First-principles data

In1 O2 Sn1 in R3̄m by r2SCAN -> enthalpy of formation -1.40 eV atom⁻¹
O7 Si2 Ti1 Y1 in C2 by r2SCAN+U -> average volume per atom 11.9 Å^3/atom